Computed values

w-Al₀.₆₇Sc₀.₃₃N(0001) capacitor (Al(111) electrodes, shorted, V = 0), 8 cation planes thick, ordered alloy with zigzag chains of the rarer cation, fcc Al strained to fit the film, abrupt single-domain model, with 1/3 N removed and 1/3 O added for each outermost cation at its top interface, polarized away from the top interface | RPBE on r2SCAN+rVV10 geometries (remark: the same calculation in HSE06 missed its lab check) | n-type Schottky barrier with polarisation pointing away from the interface: 0.74 eV | electron barrier height for polarization directed toward the interface: 0.98 eV | hole SBH at the interface on the tail side of the polarization vector: 2.24 eV | hole barrier Φh at the interface with positive bound polarization charge: 2.01 eV
gas-phase dissociation GaMe3(PMe3) → GaMe3 + PMe3 | PBE0-D3(BJ)//ωB97X-D3(BJ) (remark: not checked against measurements) | bond dissociation energy at 0 K: 0.83 eV
bare copper(111), tetraisopropoxohafnium adsorbed on a full inhibitor layer of butanethiol (bound by BuSH → C4H9S* + ½ H2; 6.1 per nm²), less one molecule per cell,, 1.48 nm² supercell | rev-vdW-DF2//r2SCAN+rVV10 (remark: not checked against measurements) | non-dissociative adsorption energy (negative if bound): -0.76 eV
bare Ru(0001), C atom (bonded to 3 H and N; one of 4 alike) of intact adsorbed Hf(NEtMe)4, coverage 0.63 per nm² | RPBE ΔSCF on r2SCAN+rVV10 geometries (remark: not checked against measurements) | core-level C 1s binding-energy shift (relative to C bonded to 3 H and N in gaseous Hf(NEtMe)4, after adding the adsorbate-free surface's work function): -0.64 eV
gas-phase dissociation TiCl2(OEt) → TiCl2 + OEt | r2SCAN-D4//ωB97X-D3(BJ) (remark: not checked against measurements; a structure keeps a stray imaginary mode) | bond dissociation energy at 0 K: 4.56 eV
SiCl₃N(C(CH₃)(NCH₃))(CH₃)* → Me-amd* + SiCl₃* on the Si-terminated CoSi₂(111) surface, Me-amd: N,N'-dimethylacetamidinate | harmonic transition-state theory on RPBE//rev-vdW-DF2 (remark: only an estimate, as no saddle converged) | base-10 logarithm of the per-site reverse rate constant in s⁻¹ at 300 °C and unit coverages: -5.1 | log10 of the probability of reaction per surface impingement from the gas at 300 °C: -22.6
gas-phase reaction Bi(NHMe)3 → BiH(NHMe)2 + HN=CH2 | ωB97M(2)//PBE0-D3(BJ) (remark: not checked against measurements) | reaction enthalpy at 298 K: 108.2 kJ mol⁻¹
SiBr₄ + N₂H₄ → SiBr₃NHNH₂ + HBr protolysis transition state in the gas phase, reaction path with 2S+1 = 1 | ωB97X-D3(BJ) | r_H–Br (forming bond): 2.01 angstrom | Mayer bond order of the forming H-Br bond: 0.30
methyl-functionalized amorphous SiO₂ (model of SiOCH) with 2.8 Si-CH₃/nm² and 1.4 OH/nm², TaCl5 adsorbed on a full inhibitor layer of (dimethylamino)trimethylsilane (bound by SiMe3(NMe2) + H* → SiC3H9* + C2H7N; 0.7 per nm²), A = 1.45 nm², P = 10 Pa | transition-state theory on ωB97M-V//r2SCAN+rVV10 (remark: not checked against measurements; one patch of a glass that a learned potential made; the slab may have a lower form; with estimated vibrations) | log10 of the equilibrium site occupancy (fraction of sites) by the intact molecule at 400 °C, neglecting reactions: -9.3
bare TiN(100), C atom (bonded to H, C and N, and to Ti of the surface; one of 2 alike) of intact adsorbed pyridine, coverage 0.86 per nm² | r2SCAN ΔSCF on r2SCAN+rVV10 geometries (remark: not checked against measurements) | core-level C 1s binding-energy shift (relative to C bonded to H, N and C in gaseous pyridine, after adding the adsorbate-free surface's work function): -3.55 eV | initial-state part of the C 1s shift (relative to C bonded to H, N and C in gaseous pyridine, after adding the adsorbate-free surface's work function): -0.84 eV | final-state (screening) part of the C 1s shift (relative to C bonded to H, N and C in gaseous pyridine, after adding the adsorbate-free surface's work function): -2.71 eV
amorphous Si₄₄N₆₂H₂₆ (a model of SiN:H at 20 at.% H concentration), reaction Si-H + NH3 → Si-NH2 + H2 of one molecule with one Si-H bond, one representative 1.46 Å bond, attacked Si coordinated by 1 H and 3 N, leaving H by 1 Si | r2SCAN+rVV10 (remark: this method missed its lab check on reaction energies; the glass is a bond-switching model) | ΔGr (byproduct removed to the gas phase, T = 25 °C, pi = 1 bar for every gas): -0.48 eV | ΔGr (byproduct removed to the gas phase, T = 400 °C, pi = 1 bar for every gas): -0.39 eV | ΔGr (byproduct removed to the gas phase, T = 900 °C, pi = 1 bar for every gas): -0.31 eV
Ni(EtCp)2 adsorbed on Ni/Si-terminated NiSi(111) | optB88-vdW//rev-vdW-DF2 (remark: the same calculation in rev-vdW-DF2 missed its lab check) | surface binding energy of the adsorbate, Eb (negative if bound): -2.21 eV | formation energy relative to Ni(s), CH₄(g) and H₂(g): 12.84 eV